Simulation summary

Li₁₂PuN₆ (R3̄); r2SCAN shifted to the HSE06 gap; refractive index at 589 nm (across c): 2.56; refractive index at 589 nm (along c): 2.40
CsRbV2O6 (C2/c); r2SCAN shifted to the HSE06 gap; refractive index at 589 nm (at 5° from c): 1.75; refractive index at 589 nm (along b): 1.85; refractive index at 589 nm (nearly perpendicular to the bc plane): 1.90
AgZnPO₄ (silver zinc phosphate) (P2₁); r2SCAN shifted to the HSE06 gap; refractive index at 589 nm (along b): 1.72; refractive index at 589 nm (at 10° from c): 1.73; refractive index at 589 nm (at 11° from a): 1.74
CaGe₃Cl₈ (Cm); r2SCAN+rVV10 shifted to the HSE06 gap; refractive index at 589 nm (at 14° from a): 1.97; refractive index at 589 nm (at 12° from c): 2.03; refractive index at 589 nm (along b): 2.42
TlSrF₅ (C2/c); r2SCAN shifted to the HSE06 gap; refractive index at 589 nm (along c): 1.46; refractive index at 589 nm (along b): 1.49; refractive index at 589 nm (perpendicular to the bc plane): 1.51
Cs₂Na₃H₅ (C2/m); r2SCAN shifted to the HSE06 gap; refractive index at 589 nm (nearly perpendicular to the ab plane): 1.72; refractive index at 589 nm (along b): 1.72; refractive index at 589 nm (at 9° from a): 1.74
RbAs₂F₇ (P1); r2SCAN shifted to the HSE06 gap; refractive index at 589 nm (at 52° from b): 1.48; refractive index at 589 nm (at 16° from a): 1.50; refractive index at 589 nm (at 24° from c): 1.56
BiSiTe3 (P-31m); r2SCAN+rVV10 shifted to the HSE06 gap; refractive index at 589 nm (across c): 5.59; refractive index at 589 nm (along c): 4.64
CsCrP2Se4S3 (C2); r2SCAN+rVV10 shifted to the HSE06 gap; refractive index at 589 nm (perpendicular to the ab plane): 2.46; refractive index at 589 nm (along b): 2.60; refractive index at 589 nm (along a): 2.74
HoAgTe₂ (P4̄2₁m); r2SCAN+rVV10 shifted to the HSE06 gap; refractive index at 589 nm (across c): 3.77; refractive index at 589 nm (along c): 3.70
K₃CeY₃Se₈ (R3̄m); r2SCAN+rVV10 shifted to the HSE06 gap; refractive index at 589 nm (across c): 2.61; refractive index at 589 nm (along c): 2.26
C₁₀H₁₄N₈O₄S₂ (P2₁/c); r2SCAN+rVV10 shifted to the HSE06 gap; refractive index at 589 nm (at 40° from a): 1.73; refractive index at 589 nm (along b): 1.75; refractive index at 589 nm (at 43° from c): 1.79
Cs₂NaInBi₂ (Ibam); r2SCAN shifted to the HSE06 gap + SOC; refractive index at 589 nm (along a): 2.96; refractive index at 589 nm (along b): 3.13; refractive index at 589 nm (along c): 3.36
K₂Y₂NpSe₆ (C2/m); r2SCAN+rVV10 shifted to the HSE06 gap; refractive index at 589 nm (perpendicular to the ab plane): 2.20; refractive index at 589 nm (along a): 2.46; refractive index at 589 nm (along b): 2.46
Lu3AgO6 (P-1); r2SCAN shifted to the HSE06 gap; refractive index at 589 nm (at 34° from a): 2.05; refractive index at 589 nm (at 25° from c): 2.69; refractive index at 589 nm (at 17° from b): 2.76
K3Sc2SbTe6 (C2/m); r2SCAN+rVV10 shifted to the HSE06 gap; refractive index at 589 nm (perpendicular to the ab plane): 2.92; refractive index at 589 nm (along b): 3.96; refractive index at 589 nm (along a): 3.97